Relaxed structures from a DFT study of Lu on Hf's site next to Nb on Hf's site in HfO2 (P21/c)

They can include metastable forms and reference structures, such as a clean host or a free molecule. Learned potentials proposed many of the starting structures, and made any amorphous part.

A periodic cell (Hf46LuNbO96, charge +1, net moment 1 μB), relaxed in HSE06:
144
Lattice="-4.2463 10.3485 -5.2284 4.2463 10.3485 5.2284 11.134 -5.1742 -5.2284" pbc="T T T"
Hf 7.775 7.559 -8.934
O 6.23 6.468 -7.989
O 6.632 3.849 -7.794
O 6.706 9.095 -7.714
O 8.526 1.704 -7.052
O 3.414 6.879 -7.045
O 8.649 6.984 -6.986
Hf 5.096 2.797 -6.76
Hf -0.008 7.984 -6.754
Hf 5.123 7.967 -6.742
Lu 7.34 5.322 -6.351
Hf 7.341 0.213 -6.314
Hf 2.214 5.391 -6.318
Hf 2.211 10.565 -6.325
Hf 7.315 10.579 -6.324
O 9.107 9.442 -6.08
O 9.058 -0.88 -6.015
O 3.928 4.302 -6.026
O 9.165 4.265 -5.965
O -1.196 9.475 -6.013
O 3.928 9.473 -6.024
O 10.904 -3.845 -5.35
O 10.86 6.558 -5.391
O 5.77 1.318 -5.348
O 10.91 1.327 -5.339
O 0.638 6.508 -5.348
O 5.771 6.556 -5.255
O 0.64 11.682 -5.341
O 5.769 11.693 -5.349
O 10.889 11.665 -5.333
O 6.207 3.816 -5.085
O 1.123 9.022 -5.117
O 6.246 9.06 -5.11
O 8.099 0.909 -4.438
O 2.949 6.053 -4.43
O -2.18 11.228 -4.402
O 2.952 11.242 -4.441
O 8.087 11.195 -4.443
O 8.184 6.107 -4.331
Hf 9.793 -0.211 -4.138
Hf 9.93 4.885 -4.13
Hf 4.666 4.965 -4.136
Hf -0.459 10.138 -4.137
Hf 9.81 10.138 -4.13
Hf 4.646 10.151 -4.146
Hf 9.803 15.301 -4.144
Hf 12.061 2.344 -3.694
Hf 6.884 2.375 -3.702
Hf 1.773 7.549 -3.709
Hf 6.8 7.626 -3.654
Hf 12.039 7.554 -3.692
Hf 1.767 12.72 -3.698
Hf 6.896 12.719 -3.705
Hf 12.02 12.721 -3.698
O 8.616 8.582 -3.472
O 8.618 -1.695 -3.396
O 3.478 3.472 -3.399
O 8.583 3.561 -3.395
O -1.647 8.644 -3.404
O 3.493 8.64 -3.406
O -1.597 13.79 -3.363
O 3.467 13.834 -3.398
O 8.578 13.821 -3.418
O 5.33 1.258 -2.735
O 10.454 1.259 -2.722
O 0.214 6.424 -2.739
O 5.301 6.43 -2.689
O 10.488 6.406 -2.736
O 0.176 11.639 -2.716
O 5.32 11.602 -2.73
O 10.449 11.574 -2.727
O 5.339 16.785 -2.73
O 5.809 -1.252 -2.505
O 0.676 3.913 -2.495
O 5.796 3.922 -2.48
O 10.954 3.888 -2.498
O 0.679 9.108 -2.51
O 5.798 9.092 -2.496
O 10.917 9.08 -2.509
O 5.798 14.263 -2.503
O 0.625 14.235 -2.447
O 2.518 1.703 -1.817
O 7.654 1.713 -1.828
O 12.792 1.684 -1.813
O 2.505 6.89 -1.801
O 7.628 6.88 -1.827
O 12.779 6.884 -1.815
O 7.639 12.047 -1.83
O 2.522 12.052 -1.828
O 2.523 17.237 -1.811
Hf -0.891 2.799 -1.522
Hf 4.225 2.802 -1.523
Hf 9.348 2.819 -1.518
Hf -0.883 7.963 -1.534
Hf 4.207 7.975 -1.506
Hf 9.357 7.954 -1.535
Nb -0.918 13.186 -1.515
Hf 4.235 13.154 -1.528
Hf 1.333 0.212 -1.086
Hf 1.334 5.38 -1.089
Hf 6.448 5.39 -1.07
Hf 11.598 5.39 -1.077
Hf 1.336 10.575 -1.107
Hf 6.456 10.57 -1.077
Hf 1.347 15.748 -1.075
O 3.042 4.281 -0.772
O 8.16 4.294 -0.779
O 13.304 4.287 -0.796
O 3.051 9.494 -0.805
O 8.174 9.457 -0.821
O 3.039 14.634 -0.791
O 4.875 6.507 -0.092
O 10.014 6.505 -0.124
O 4.885 11.682 -0.111
O 0.245 3.837 0.129
O 10.482 3.849 0.11
O 5.362 3.852 0.143
O 0.333 9.008 0.13
O 5.357 9.021 0.116
O 10.494 9.013 0.108
O 0.207 14.169 0.092
O 5.364 14.193 0.113
O 0.244 19.36 0.098
O 2.083 6.021 0.809
O 7.206 6.067 0.799
O 12.337 6.059 0.792
O 2.046 11.22 0.794
O 7.212 11.231 0.785
O 2.073 16.388 0.797
Hf 3.805 4.969 1.096
Hf 8.916 4.965 1.093
Hf 3.787 10.14 1.087
Hf 8.925 10.131 1.076
Hf 3.799 15.308 1.086
Hf 6.023 7.558 1.534
Hf 11.156 7.551 1.529
Hf 6.02 12.721 1.529
O 2.63 8.623 1.818
O 7.735 8.649 1.819
O 2.604 13.819 1.823
O 4.465 6.418 2.513
O 4.443 11.605 2.495
O 4.93 9.096 2.728
Hf 3.366 7.975 3.706

A periodic cell (Hf46LuNbO96), relaxed in HSE06:
144
Lattice="-4.2463 10.3485 -5.2284 4.2463 10.3485 5.2284 11.134 -5.1742 -5.2284" pbc="T T T"
Hf 7.781 7.558 -8.943
O 6.231 6.475 -7.997
O 6.633 3.855 -7.789
O 6.708 9.096 -7.726
O 8.525 1.711 -7.046
O 3.404 6.878 -7.049
O 8.66 6.987 -7.036
Hf 5.101 2.8 -6.757
Hf -0.009 7.981 -6.755
Hf 5.125 7.963 -6.746
Hf 7.346 0.215 -6.314
Hf 2.213 5.388 -6.318
Lu 7.335 5.356 -6.309
Hf 2.218 10.558 -6.315
Hf 7.32 10.576 -6.329
O 9.106 9.433 -6.074
O 9.065 -0.88 -6.021
O 3.915 4.292 -6.025
O 9.148 4.277 -5.996
O -1.195 9.476 -6.021
O 3.935 9.465 -6.021
O 10.905 -3.842 -5.358
O 10.875 6.585 -5.41
O 5.773 11.677 -5.352
O 5.769 1.308 -5.349
O 10.904 1.336 -5.339
O 0.634 6.505 -5.349
O 5.703 6.549 -5.285
O 0.646 11.679 -5.341
O 10.893 11.681 -5.338
O 6.188 3.796 -5.087
O 1.119 9.016 -5.115
O 6.273 9.035 -5.12
O 8.101 11.22 -4.463
O 8.088 0.882 -4.432
O 2.938 6.041 -4.427
O 8.114 6.079 -4.356
O -2.173 11.23 -4.419
O 2.959 11.224 -4.429
Hf 9.796 -0.215 -4.138
Hf 9.78 4.948 -4.138
Hf 4.673 4.967 -4.139
Hf -0.459 10.136 -4.139
Hf 4.677 10.124 -4.142
Hf 9.81 10.14 -4.119
Hf 9.804 15.305 -4.14
Hf 6.886 2.366 -3.699
Hf 12.031 2.381 -3.702
Hf 1.775 7.544 -3.706
Hf 6.897 7.536 -3.697
Hf 12.03 7.553 -3.7
Hf 1.773 12.709 -3.701
Hf 6.9 12.716 -3.709
Hf 12.018 12.731 -3.695
O 8.616 -1.698 -3.404
O 3.479 3.472 -3.396
O 8.606 3.464 -3.402
O -1.642 8.641 -3.412
O 3.49 8.634 -3.412
O 8.615 8.66 -3.41
O -1.597 13.806 -3.38
O 3.47 13.825 -3.406
O 8.576 13.831 -3.412
O 5.324 1.255 -2.728
O 10.457 1.255 -2.723
O 0.212 6.424 -2.736
O 5.324 6.425 -2.699
O 10.476 6.433 -2.741
O 0.179 11.632 -2.726
O 5.323 11.605 -2.737
O 10.451 11.581 -2.725
O 5.331 16.782 -2.733
O 5.809 -1.255 -2.501
O 0.676 3.916 -2.497
O 5.801 3.916 -2.479
O 10.929 3.91 -2.493
O 0.68 9.104 -2.509
O 5.798 9.096 -2.499
O 10.944 9.089 -2.502
O 5.795 14.263 -2.503
O 0.623 14.235 -2.446
O 2.517 1.708 -1.816
O 7.644 1.704 -1.812
O 12.787 1.691 -1.825
O 2.516 6.887 -1.811
O 7.635 6.902 -1.791
O 12.782 6.877 -1.824
O 7.645 12.039 -1.836
O 2.518 12.052 -1.827
O 2.519 17.238 -1.81
Hf -0.891 2.799 -1.53
Hf 4.231 2.804 -1.523
Hf 9.35 2.808 -1.525
Hf -0.882 7.977 -1.524
Hf 4.232 7.979 -1.526
Hf 9.358 7.975 -1.53
Hf 4.231 13.149 -1.532
Nb -0.921 13.184 -1.523
Hf 1.333 0.213 -1.092
Hf 1.335 5.391 -1.089
Hf 6.457 5.396 -1.079
Hf 11.589 5.39 -1.09
Hf 1.323 10.568 -1.096
Hf 6.458 10.56 -1.089
Hf 1.34 15.748 -1.072
O 3.042 4.289 -0.779
O 8.169 4.299 -0.793
O 13.3 4.287 -0.794
O 3.049 9.485 -0.807
O 8.173 9.467 -0.794
O 3.038 14.637 -0.796
O 4.882 6.51 -0.101
O 10.016 6.5 -0.122
O 4.887 11.678 -0.121
O 0.248 3.843 0.121
O 10.483 3.841 0.113
O 5.36 3.85 0.141
O 0.294 9.036 0.129
O 5.36 9.019 0.115
O 10.494 9.01 0.111
O 0.21 14.189 0.1
O 5.358 14.189 0.112
O 0.244 19.37 0.098
O 2.079 6.047 0.801
O 7.202 6.054 0.807
O 12.338 6.06 0.788
O 2.056 11.229 0.787
O 7.208 11.232 0.79
O 2.071 16.39 0.801
Hf 3.799 4.979 1.087
Hf 8.918 4.961 1.088
Hf 3.787 10.139 1.077
Hf 8.923 10.133 1.081
Hf 3.796 15.308 1.086
Hf 11.155 7.546 1.526
Hf 6.024 7.553 1.531
Hf 6.024 12.722 1.526
O 2.617 8.638 1.818
O 7.734 8.644 1.821
O 2.605 13.817 1.817
O 4.462 6.42 2.507
O 4.448 11.605 2.489
O 4.926 9.094 2.724
Hf 3.357 7.979 3.702

A periodic cell (Hf46LuNbO96, charge -1, net moment 1 μB), relaxed in HSE06:
144
Lattice="-4.2463 10.3485 -5.2284 4.2463 10.3485 5.2284 11.134 -5.1742 -5.2284" pbc="T T T"
Hf 7.788 7.548 -8.921
O 6.167 6.47 -8.008
O 6.638 3.859 -7.788
O 6.683 9.107 -7.731
O 8.546 6.961 -7.077
O 8.522 1.726 -7.033
O 3.393 6.887 -7.041
Hf 5.106 2.801 -6.76
Hf -0.013 7.976 -6.754
Hf 5.13 7.96 -6.751
Hf 7.341 0.213 -6.32
Hf 2.212 5.389 -6.314
Lu 7.345 5.366 -6.309
Hf 2.222 10.56 -6.312
Hf 7.343 10.567 -6.316
O 9.054 -0.883 -6.024
O 3.92 4.299 -6.03
O 9.196 4.307 -5.965
O -1.197 9.467 -6.022
O 3.933 9.466 -6.024
O 9.071 9.499 -6.033
O 10.9 -3.846 -5.363
O 5.767 1.304 -5.35
O 10.898 1.327 -5.34
O 0.636 6.506 -5.344
O 5.714 6.542 -5.284
O 10.902 6.507 -5.343
O 0.647 11.678 -5.345
O 5.766 11.68 -5.345
O 10.899 11.69 -5.338
O 6.189 3.786 -5.089
O 1.12 9.016 -5.115
O 6.265 9.029 -5.117
O 8.089 0.885 -4.434
O 2.941 6.036 -4.423
O -2.166 11.226 -4.437
O 2.961 11.22 -4.429
O 8.089 11.239 -4.435
O 8.145 6.076 -4.337
Nb 9.796 4.93 -4.157
Hf 9.8 -0.217 -4.137
Hf 4.679 4.965 -4.142
Hf -0.455 10.132 -4.139
Hf 4.681 10.124 -4.145
Hf 9.799 10.131 -4.14
Hf 9.796 15.311 -4.141
Hf 6.894 2.368 -3.703
Hf 12.03 2.38 -3.704
Hf 1.776 7.542 -3.703
Hf 6.911 7.526 -3.7
Hf 12.008 7.523 -3.706
Hf 1.775 12.718 -3.699
Hf 6.894 12.721 -3.704
Hf 12.016 12.732 -3.695
O 8.601 -1.693 -3.406
O 3.486 3.465 -3.407
O 8.621 3.477 -3.403
O 3.493 8.629 -3.417
O -1.646 8.652 -3.393
O 8.607 8.667 -3.396
O -1.622 13.832 -3.437
O 3.492 13.807 -3.416
O 8.574 13.835 -3.409
O 5.331 1.258 -2.732
O 10.454 1.264 -2.73
O 0.209 6.42 -2.731
O 5.325 6.421 -2.703
O 10.435 6.428 -2.722
O 0.207 11.602 -2.732
O 5.323 11.603 -2.732
O 10.456 11.585 -2.727
O 5.326 16.78 -2.729
O 5.802 -1.253 -2.498
O 0.676 3.912 -2.498
O 5.807 3.917 -2.489
O 10.916 3.925 -2.516
O 0.687 9.088 -2.509
O 5.8 9.095 -2.5
O 10.938 9.081 -2.496
O 0.692 14.274 -2.503
O 5.796 14.269 -2.5
O 2.522 1.709 -1.817
O 7.646 1.712 -1.813
O 12.769 1.723 -1.816
O 2.515 6.889 -1.813
O 7.624 6.91 -1.782
O 12.772 6.871 -1.827
O 2.518 12.059 -1.819
O 7.639 12.052 -1.822
O 2.516 17.234 -1.811
Hf -0.897 2.799 -1.532
Hf 4.236 2.805 -1.528
Hf 9.359 2.805 -1.528
Hf -0.866 7.966 -1.521
Hf 4.237 7.975 -1.529
Hf 9.357 7.973 -1.53
Hf 4.23 13.146 -1.529
Hf -0.9 13.153 -1.537
Hf 1.333 0.217 -1.09
Hf 1.337 5.384 -1.084
Hf 6.458 5.392 -1.082
Hf 11.576 5.392 -1.096
Hf 1.326 10.559 -1.077
Hf 6.461 10.559 -1.09
Hf 1.33 15.738 -1.079
O 3.057 4.306 -0.806
O 8.172 4.3 -0.795
O 13.293 4.295 -0.8
O 3.063 9.479 -0.806
O 8.175 9.473 -0.79
O 3.048 14.646 -0.8
O 4.889 6.512 -0.105
O 10.006 6.502 -0.113
O 4.896 11.679 -0.12
O 0.236 3.848 0.112
O 5.365 3.843 0.116
O 10.486 3.843 0.106
O 0.314 9.011 0.11
O 5.372 9.017 0.115
O 10.492 9.01 0.115
O 0.24 14.194 0.122
O 5.36 14.188 0.114
O 0.241 19.373 0.098
O 7.198 6.043 0.813
O 2.082 6.059 0.794
O 12.322 6.059 0.786
O 2.096 11.236 0.788
O 7.207 11.226 0.798
O 2.079 16.4 0.805
Hf 3.801 4.967 1.088
Hf 8.918 4.961 1.087
Hf 3.797 10.135 1.08
Hf 8.922 10.132 1.083
Hf 3.785 15.3 1.088
Hf 6.02 7.548 1.532
Hf 11.151 7.547 1.53
Hf 6.025 12.722 1.526
O 2.618 8.642 1.818
O 7.736 8.637 1.818
O 2.601 13.808 1.815
O 4.447 6.435 2.507
O 4.454 11.604 2.491
O 4.931 9.094 2.724
Hf 3.353 7.983 3.702

A periodic cell (Hf46LuNbO96, charge +1, net moment 1 μB), relaxed in DD-r2SCAN (22% exact exchange):
144
Lattice="-4.2408 10.328 -5.2028 4.2408 10.328 5.2028 11.0645 -5.164 -5.2028" pbc="T T T"
Hf 7.709 7.546 -8.891
O 6.167 6.453 -7.945
O 6.584 3.843 -7.761
O 6.657 9.078 -7.683
O 8.449 1.721 -7
O 3.362 6.886 -6.993
O 8.567 6.989 -6.934
Hf 5.056 2.788 -6.726
Hf 5.079 7.948 -6.71
Hf -0.027 7.964 -6.721
Hf 7.284 0.209 -6.285
Lu 7.287 5.309 -6.327
Hf 2.184 5.376 -6.287
Hf 2.18 10.54 -6.294
Hf 7.26 10.554 -6.293
O 9.057 9.445 -6.068
O 9.01 -0.859 -6.006
O 3.909 4.315 -6.016
O 9.119 4.278 -5.955
O -1.193 9.477 -6.003
O 3.905 9.474 -6.012
O 10.785 6.542 -5.356
O 10.828 -3.836 -5.32
O 5.72 1.318 -5.317
O 10.834 1.324 -5.308
O 0.614 6.496 -5.317
O 10.813 11.642 -5.302
O 0.614 11.66 -5.309
O 5.718 11.67 -5.317
O 5.726 6.543 -5.228
O 6.173 3.809 -5.065
O 1.108 9.001 -5.097
O 6.205 9.039 -5.089
O 8.033 0.887 -4.4
O 2.908 6.021 -4.39
O -2.197 11.183 -4.361
O 2.907 11.197 -4.398
O 8.019 11.152 -4.402
O 8.117 6.069 -4.293
Hf 9.735 -0.208 -4.118
Hf 9.88 4.872 -4.111
Hf 4.634 4.958 -4.116
Hf -0.468 10.12 -4.117
Hf 4.612 10.135 -4.125
Hf 9.748 10.117 -4.11
Hf 9.745 15.274 -4.124
Hf 11.992 2.338 -3.677
Hf 6.84 2.374 -3.683
Hf 1.753 7.537 -3.691
Hf 11.966 7.541 -3.674
Hf 1.746 12.699 -3.68
Hf 6.85 12.696 -3.687
Hf 11.949 12.696 -3.682
Hf 6.753 7.618 -3.636
O 8.579 8.535 -3.478
O 8.579 -1.711 -3.398
O 3.467 3.444 -3.401
O 8.546 3.535 -3.393
O -1.633 8.603 -3.408
O 3.481 8.601 -3.407
O -1.586 13.741 -3.365
O 3.457 13.781 -3.401
O 8.542 13.772 -3.421
O 5.29 1.254 -2.716
O 10.389 1.254 -2.704
O 0.199 6.408 -2.721
O 5.263 6.415 -2.674
O 10.42 6.388 -2.718
O 10.382 11.549 -2.709
O 0.158 11.615 -2.696
O 5.279 11.577 -2.71
O 5.298 16.749 -2.711
O 5.779 -1.247 -2.498
O 0.671 3.907 -2.488
O 5.768 3.917 -2.474
O 10.904 3.88 -2.491
O 0.675 9.092 -2.503
O 5.766 9.079 -2.487
O 10.862 9.063 -2.503
O 5.77 14.237 -2.496
O 0.624 14.21 -2.443
O 2.485 1.721 -1.789
O 7.597 1.728 -1.8
O 12.71 1.7 -1.786
O 2.472 6.897 -1.773
O 7.568 6.892 -1.794
O 12.695 6.891 -1.788
O 7.581 12.046 -1.801
O 2.488 12.051 -1.799
O 2.489 17.224 -1.782
Hf -0.89 2.789 -1.515
Hf 4.203 2.792 -1.516
Hf 9.3 2.81 -1.51
Hf -0.881 7.942 -1.528
Hf 9.306 7.934 -1.528
Hf 4.183 7.955 -1.497
Hf 4.212 13.124 -1.52
Nb -0.916 13.153 -1.508
Hf 1.322 0.208 -1.081
Hf 1.322 5.364 -1.085
Hf 6.413 5.377 -1.064
Hf 11.537 5.374 -1.071
Hf 1.326 10.549 -1.103
Hf 6.42 10.547 -1.072
Hf 1.335 15.712 -1.071
O 3.04 4.293 -0.788
O 8.134 4.306 -0.792
O 13.253 4.299 -0.812
O 3.049 9.496 -0.82
O 8.147 9.461 -0.836
O 3.038 14.627 -0.808
O 4.844 6.496 -0.087
O 9.957 6.494 -0.117
O 4.854 11.661 -0.105
O 0.249 3.826 0.121
O 5.342 3.841 0.136
O 10.439 3.838 0.104
O 0.339 8.982 0.122
O 5.337 9 0.111
O 10.449 8.993 0.102
O 0.212 14.136 0.085
O 5.345 14.162 0.107
O 0.25 19.318 0.092
O 2.059 5.983 0.824
O 7.156 6.031 0.817
O 12.264 6.026 0.806
O 2.022 11.173 0.81
O 7.164 11.188 0.801
O 2.049 16.331 0.812
Hf 3.79 4.96 1.091
Hf 8.877 4.958 1.088
Hf 3.773 10.122 1.083
Hf 8.886 10.114 1.071
Hf 3.785 15.28 1.08
Hf 5.996 7.545 1.526
Hf 11.103 7.539 1.521
Hf 5.994 12.698 1.522
O 2.639 8.581 1.789
O 7.717 8.61 1.791
O 2.611 13.767 1.793
O 4.443 6.403 2.505
O 4.422 11.579 2.489
O 4.92 9.08 2.71
Hf 3.363 7.955 3.688

A periodic cell (Hf46LuNbO96), relaxed in DD-r2SCAN (22% exact exchange):
144
Lattice="-4.2408 10.328 -5.2028 4.2408 10.328 5.2028 11.0645 -5.164 -5.2028" pbc="T T T"
Hf 7.715 7.546 -8.898
O 6.169 6.461 -7.95
O 6.585 3.851 -7.753
O 6.658 9.081 -7.693
O 8.448 1.73 -6.991
O 3.352 6.886 -6.995
O 8.578 6.993 -6.98
Hf 5.06 2.791 -6.722
Hf 5.081 7.945 -6.712
Hf -0.027 7.962 -6.721
Hf 7.29 0.212 -6.282
Lu 7.279 5.344 -6.278
Hf 2.182 5.374 -6.286
Hf 2.187 10.534 -6.282
Hf 7.266 10.551 -6.296
O 9.056 9.437 -6.06
O 9.018 -0.857 -6.009
O 3.893 4.305 -6.013
O 9.104 4.297 -5.989
O -1.192 9.479 -6.009
O 3.912 9.467 -6.009
O 10.799 6.57 -5.372
O 10.83 -3.833 -5.325
O 5.718 1.307 -5.316
O 10.828 1.335 -5.306
O 0.609 6.494 -5.316
O 5.655 6.538 -5.255
O 0.62 11.658 -5.306
O 5.723 11.655 -5.319
O 10.818 11.66 -5.306
O 6.15 3.787 -5.066
O 1.104 8.996 -5.094
O 6.232 9.014 -5.098
O 8.021 0.859 -4.39
O 2.897 6.009 -4.386
O -2.191 11.186 -4.376
O 2.916 11.181 -4.387
O 8.035 11.18 -4.422
O 8.044 6.043 -4.313
Hf 9.738 -0.211 -4.117
Hf 9.723 4.942 -4.118
Hf 4.64 4.96 -4.117
Hf -0.467 10.119 -4.117
Hf 4.643 10.108 -4.12
Hf 9.751 10.123 -4.099
Hf 9.746 15.278 -4.117
Hf 6.84 2.365 -3.68
Hf 11.96 2.379 -3.683
Hf 1.754 7.532 -3.687
Hf 6.85 7.525 -3.678
Hf 11.959 7.541 -3.68
Hf 1.752 12.689 -3.682
Hf 6.854 12.694 -3.689
Hf 11.948 12.709 -3.676
O 8.578 -1.715 -3.406
O 3.467 3.445 -3.397
O 8.571 3.435 -3.405
O -1.627 8.6 -3.415
O 3.477 8.597 -3.412
O 8.577 8.622 -3.41
O -1.586 13.757 -3.381
O 3.459 13.776 -3.408
O 8.539 13.782 -3.413
O 5.283 1.251 -2.707
O 10.391 1.251 -2.703
O 0.196 6.41 -2.716
O 5.284 6.41 -2.681
O 10.409 6.419 -2.721
O 0.16 11.609 -2.703
O 5.282 11.58 -2.717
O 10.385 11.557 -2.706
O 5.29 16.747 -2.713
O 5.779 -1.25 -2.493
O 0.672 3.911 -2.489
O 5.773 3.911 -2.472
O 10.875 3.905 -2.485
O 0.676 9.089 -2.501
O 5.769 9.08 -2.491
O 10.889 9.074 -2.495
O 5.766 14.237 -2.495
O 0.622 14.21 -2.442
O 2.484 1.726 -1.786
O 7.586 1.722 -1.782
O 12.705 1.708 -1.796
O 2.483 6.895 -1.782
O 7.577 6.91 -1.762
O 12.699 6.885 -1.795
O 7.587 12.037 -1.807
O 2.485 12.051 -1.797
O 2.486 17.226 -1.78
Hf -0.889 2.791 -1.521
Hf 4.207 2.795 -1.514
Hf 9.302 2.799 -1.517
Hf -0.881 7.959 -1.515
Hf 4.208 7.96 -1.517
Hf 9.309 7.956 -1.521
Hf 4.208 13.119 -1.523
Nb -0.918 13.152 -1.514
Hf 1.321 0.209 -1.086
Hf 1.323 5.377 -1.083
Hf 6.421 5.382 -1.074
Hf 11.527 5.375 -1.083
Hf 1.313 10.543 -1.088
Hf 6.422 10.537 -1.083
Hf 1.329 15.714 -1.068
O 3.039 4.301 -0.792
O 8.143 4.312 -0.808
O 13.247 4.3 -0.807
O 3.047 9.486 -0.82
O 8.146 9.469 -0.807
O 3.037 14.63 -0.81
O 4.851 6.499 -0.095
O 9.96 6.49 -0.115
O 4.857 11.658 -0.113
O 0.253 3.833 0.115
O 5.341 3.841 0.135
O 10.438 3.832 0.109
O 0.299 9.013 0.124
O 5.34 8.999 0.111
O 10.449 8.99 0.106
O 0.216 14.157 0.094
O 5.338 14.159 0.108
O 0.25 19.329 0.094
O 2.056 6.013 0.817
O 7.153 6.02 0.823
O 12.265 6.027 0.804
O 2.034 11.186 0.804
O 7.16 11.189 0.807
O 2.047 16.334 0.817
Hf 3.784 4.971 1.083
Hf 8.88 4.955 1.084
Hf 3.773 10.122 1.075
Hf 8.884 10.116 1.078
Hf 3.782 15.281 1.082
Hf 5.997 7.542 1.524
Hf 11.103 7.535 1.52
Hf 5.997 12.7 1.52
O 2.624 8.599 1.792
O 7.716 8.606 1.795
O 2.613 13.767 1.79
O 4.441 6.406 2.501
O 4.427 11.58 2.484
O 4.916 9.078 2.707
Hf 3.353 7.961 3.685

A periodic cell (Hf46LuNbO96, charge -1, net moment 1 μB), relaxed in DD-r2SCAN (22% exact exchange):
144
Lattice="-4.2408 10.328 -5.2028 4.2408 10.328 5.2028 11.0645 -5.164 -5.2028" pbc="T T T"
Hf 7.722 7.536 -8.877
O 6.107 6.455 -7.962
O 6.589 3.856 -7.753
O 6.633 9.092 -7.699
O 8.445 1.745 -6.978
O 3.34 6.895 -6.988
O 8.465 6.971 -7.02
Hf 5.064 2.793 -6.726
Hf 5.085 7.942 -6.717
Hf -0.031 7.957 -6.721
Hf 7.284 0.21 -6.288
Hf 2.181 5.375 -6.283
Lu 7.287 5.354 -6.279
Hf 2.189 10.536 -6.281
Hf 7.287 10.543 -6.285
O 9.007 -0.859 -6.013
O 3.897 4.312 -6.018
O 9.15 4.324 -5.956
O -1.194 9.471 -6.011
O 3.909 9.468 -6.012
O 9.025 9.504 -6.023
O 10.824 -3.836 -5.33
O 5.715 1.304 -5.319
O 10.822 1.325 -5.308
O 0.611 6.496 -5.312
O 5.662 6.532 -5.255
O 10.828 6.498 -5.312
O 0.62 11.658 -5.313
O 5.715 11.659 -5.313
O 10.823 11.67 -5.306
O 6.149 3.777 -5.068
O 1.105 8.996 -5.095
O 6.224 9.009 -5.096
O 8.02 0.863 -4.393
O 2.899 6.004 -4.382
O -2.184 11.182 -4.394
O 2.917 11.177 -4.388
O 8.02 11.196 -4.394
O 8.067 6.041 -4.297
Hf 9.741 -0.213 -4.116
Nb 9.737 4.924 -4.138
Hf 4.645 4.958 -4.121
Hf -0.463 10.116 -4.118
Hf 4.647 10.108 -4.124
Hf 9.741 10.115 -4.119
Hf 9.737 15.284 -4.119
Hf 6.847 2.367 -3.684
Hf 11.958 2.378 -3.685
Hf 1.755 7.531 -3.685
Hf 6.862 7.516 -3.682
Hf 11.938 7.514 -3.688
Hf 1.753 12.697 -3.681
Hf 6.847 12.699 -3.686
Hf 11.945 12.711 -3.677
O 8.562 -1.709 -3.407
O 3.472 3.437 -3.408
O 8.578 3.448 -3.401
O -1.633 8.614 -3.396
O 3.48 8.592 -3.418
O 8.569 8.628 -3.399
O -1.608 13.78 -3.44
O 3.479 13.759 -3.418
O 8.537 13.786 -3.411
O 5.289 1.253 -2.712
O 10.388 1.259 -2.711
O 0.193 6.406 -2.711
O 5.283 6.407 -2.685
O 10.371 6.413 -2.704
O 0.191 11.578 -2.713
O 5.282 11.579 -2.712
O 10.39 11.562 -2.708
O 5.284 16.745 -2.71
O 5.772 -1.248 -2.491
O 0.672 3.908 -2.491
O 5.775 3.912 -2.481
O 10.861 3.919 -2.508
O 0.682 9.073 -2.502
O 5.77 9.08 -2.492
O 10.883 9.066 -2.489
O 0.687 14.249 -2.495
O 5.767 14.243 -2.493
O 2.488 1.728 -1.788
O 7.587 1.728 -1.784
O 12.686 1.741 -1.787
O 2.481 6.898 -1.784
O 7.566 6.918 -1.754
O 12.69 6.88 -1.798
O 7.581 12.05 -1.794
O 2.486 12.057 -1.791
O 2.483 17.221 -1.783
Hf -0.896 2.791 -1.523
Hf 4.211 2.797 -1.519
Hf 9.309 2.797 -1.519
Hf -0.866 7.948 -1.513
Hf 4.213 7.957 -1.52
Hf 9.307 7.955 -1.522
Hf -0.899 13.124 -1.528
Hf 4.206 13.118 -1.521
Hf 1.321 0.214 -1.084
Hf 1.325 5.371 -1.079
Hf 6.421 5.379 -1.078
Hf 11.514 5.378 -1.09
Hf 1.315 10.535 -1.073
Hf 6.424 10.536 -1.084
Hf 1.318 15.704 -1.073
O 3.054 4.32 -0.82
O 8.144 4.313 -0.809
O 13.24 4.309 -0.814
O 3.061 9.483 -0.82
O 8.147 9.476 -0.805
O 3.045 14.639 -0.814
O 4.858 6.501 -0.099
O 9.95 6.492 -0.107
O 4.864 11.659 -0.113
O 0.241 3.838 0.107
O 5.345 3.834 0.111
O 10.441 3.833 0.101
O 0.322 8.986 0.102
O 5.351 8.997 0.11
O 10.447 8.991 0.109
O 0.245 14.166 0.117
O 5.34 14.159 0.109
O 0.246 19.333 0.094
O 2.059 6.025 0.811
O 7.149 6.01 0.827
O 12.249 6.026 0.801
O 2.073 11.193 0.804
O 7.157 11.183 0.814
O 2.056 16.347 0.82
Hf 3.787 4.96 1.084
Hf 8.878 4.954 1.083
Hf 3.782 10.119 1.076
Hf 8.883 10.116 1.079
Hf 3.771 15.274 1.083
Hf 5.992 7.536 1.524
Hf 11.098 7.536 1.522
Hf 5.997 12.7 1.519
O 2.625 8.604 1.791
O 7.717 8.598 1.791
O 2.608 13.761 1.788
O 4.425 6.42 2.5
O 4.432 11.58 2.485
O 4.921 9.079 2.707
Hf 3.349 7.965 3.685
